First-principles data

Crystal	Symmetry	Case	Method	Remark	Result
Sc2V2O7	Fd-3m	-	r²SCAN+U	-	E_hull 56 meV/atom; mass density 4.43 g cm⁻³
Sr4ZrN4	P-1	-	r2SCAN meta-GGA	-	specific isochoric heat capacity cv at T = 298 K 0.389 J g⁻¹ K⁻¹
Cu2 Se1 Te2 Zr1	C2/m	-	HSE06 + spin-orbit coupling	-	undoped Seebeck coefficient at room temperature in the density-of-states scattering model 844 μV K⁻¹; undoped Seebeck coefficient at 600 K in the density-of-states scattering model 403 μV K⁻¹; undoped Seebeck coefficient at 900 K in the density-of-states scattering model 262 μV K⁻¹
C6 Co1 Er1 N6	P63/mmc	-	r2SCAN meta-GGA	-	highest phonon frequency ω_max 2267 1/cm; mean phonon frequency 592 1/cm; Debye temperature from the first moment of the phonon density of states 1135 K; max. phononic bandgap width 1604 1/cm; zero-point vibrational energy (ZPVE) 110.0 meV/atom; specific isochoric heat capacity cv at T = 298 K 0.623 J g⁻¹ K⁻¹
Cr1 O8 Sr4 Ta1	Cmmm	at 600 K	r²SCAN+U	-	lattice contribution to the thermal conductivity along a within one grain of size 100 nm 2.2 W/m-K; intragranular κ_lat along the b axis (grain size 100 nm) 1.8 W/m-K; single-grain lattice thermal conductivity κl (c axis, 100 nm grain) 2.1 W/m-K
Ga1 O1 P1 Sr1	P63mc	free carriers (electrons)	HSE06 + spin-orbit coupling	-	peak thermoelectric power factor per relaxation time at room temperature 24 ×10¹⁰ W/(m K² s); peak thermoelectric power factor per relaxation time at 600 K 69 ×10¹⁰ W/(m K² s); peak thermoelectric power factor per relaxation time at 900 K 120 ×10¹⁰ W/(m K² s)
CuScZrSe4	Imma	at 300 K	r2SCAN meta-GGA	-	median phonon mean free path for heat conduction 70 nm; median heat-carrier speed 2.2 km/s; median phonon scattering time for heat-carrying modes 26 ps
ordered Ge0.125Si0.875O2	P3121	at 300 K	r2SCAN meta-GGA	-	lattice thermal conductivity κL in the a direction 2.8 W/m-K; b-axis lattice thermal conductivity 2.8 W/m-K; κ_lat (c axis) 5.2 W/m-K
Al2 Gd2 O7 Sr1	I4/mmm	-	r2SCAN meta-GGA	-	shortest Al–O bond length 1.86 Å; shortest Gd–O bond length 2.27 Å; shortest Sr–O bond length 2.62 Å
MgTe	Fm-3m	at 300 K	r²SCAN+rVV10	-	median phonon mean free path for heat conduction 48 nm; median heat-carrier speed 2.5 km/s; median phonon scattering time for heat-carrying modes 22 ps
Ag4 F10 Zr1	I4/m	-	r2SCAN meta-GGA	has imaginary modes; may be too low, without LO-TO splitting	highest phonon frequency ω_max 517 1/cm
Bi1 Br1 Cd1 S2	C2/m	-	r2SCAN meta-GGA	-	electron–LO-phonon coupling constant αe 1.93; conduction-band polaron binding energy 45 meV; Fröhlich electron-phonon coupling parameter for holes 2.57; hole polaron binding energy 61 meV; polaron-renormalised hole mass 1.7 m_0; average LO phonon energy 23 meV